Simulation summary

SnPtPr [No. 189] was studied in r2SCAN with the coupling to phonons, where its electronic heat capacity coefficient γel (r2SCAN functional) equals 2.43 mJ/(mol K²).